DFT results

With DFT (PBEsol), we obtain for the point defect V_Ni^{0} in triclinic Al7Ni2Co5 [#2] (vs. pure elements, 28 atoms/cell) (remark: doubtful: it relaxed to a cell whose proportions differ from the given one's by over 8%) a defect formation energy of 0.97 eV.
With r²SCAN+rVV10, we obtain for a neutral Co vacancy (9-fold site) in NbCo2Te3 [P21/m] (24-atom cell, from the pure elements) a defect formation energy of 0.41 eV.
Calculations on the point defect V_Pt^{0} (site 2 of 3) in tetragonal AlGa3Pt4La2 [#115] (vs. pure elements, 30 atoms/cell) with r2SCAN meta-GGA yield a defect formation energy of 1.66 eV.
With DFT (PBEsol), we obtain for the point defect As_Ga^{0} (site 3 of 4) in monoclinic Al2Ga2N3As [#8] (vs. pure elements, 32 atoms/cell) (remark: doubtful: it relaxed to a cell whose proportions differ from the given one's by over 8%) a defect formation energy of 1.98 eV.
Calculations on the point defect V_Ni^{0} in orthorhombic Ni4Hf3Si4 [#71] (vs. pure elements, 33 atoms/cell) with r²SCAN-L (remark: doubtful: it includes the strain energy of another functional's geometry) yield a defect formation energy of 1.90 eV.
Calculations on the point defect V_As^{0} in filled skutterudite Os4LaAs12 (vs. pure elements, 34 atoms/cell) with r2SCAN meta-GGA yield a defect formation energy of 3.06 eV.
Calculations on the point defect V_Sb^{0} (next to 2 Al and 2 In) in tetragonal Al2In3Sb5 [#119] (vs. pure elements, 30 atoms/cell) with DFT (PBEsol) yield a defect formation energy of 2.59 eV.
Calculations on a neutral Ag vacancy in Ag4BiSb [F-43m] (24-atom cell, from the pure elements) with r²SCAN+SOC (remark: doubtful) yield a defect formation energy of 0.36 eV.
With r2SCAN meta-GGA, we obtain for the point defect V_Ag^{0} in orthorhombic AgRuO3 [#47] (vs. pure elements, 30 atoms/cell) a defect formation energy of 0.71 eV.
Calculations on the point defect Ti_Pt^{0} (site 2 of 4) in tetragonal Pt9Ti2Ge [#123] (vs. pure elements, 24 atoms/cell) with r²SCAN+D3(BJ)-ATM yield a defect formation energy of 0.00 eV.
Calculations on the point defect V_S^{0} (site 2 of 3) in a sheet of Sb2S3 (supercell of 30 atoms, under sulfur-rich conditions) with SOGGA (remark: doubtful: it includes the strain energy of another functional's geometry) yield a defect formation energy of 1.02 eV.
Calculations on the point defect V_Ti^{0} (next to 10 Ge) in monoclinic GaTi4Ge7 [#5] (vs. pure elements, 48 atoms/cell) with GAM (remark: doubtful: it includes the strain energy of another functional's geometry) yield a defect formation energy of 2.87 eV.
With PET-MAD-S 1.6 (machine-learned potential), we obtain for the point defect V_Ga^{0} in tetragonal GaIn4Hf2 [#127] (vs. pure elements, 28 atoms/cell) a defect formation energy of 2.22 eV.
Calculations on the point defect V_Na^{0} (site 1 of 2) in tetragonal SnMnNa2Se4 [#82] (vs. pure elements, 32 atoms/cell) with r²SCAN+rVV10 (remark: doubtful: it includes the strain energy of another functional's geometry) yield a defect formation energy of 2.90 eV.
With HSE06 hybrid DFT, we obtain for the point defect V_Pd^{0} (site 2 of 3) in tetragonal Ga3Pd4Ca2Sb [#115] (vs. pure elements, 30 atoms/cell) (remark: doubtful: it includes the strain energy of another functional's geometry) a defect formation energy of 1.47 eV.
Calculations on the point defect Cd_K^{0} (8-fold site) in rhombohedral CdK4Cl6 [#167] (vs. pure elements, 44 atoms/cell) with HSE06 hybrid DFT (remark: doubtful: it includes the strain energy of another functional's geometry) yield a defect formation energy of 3.67 eV.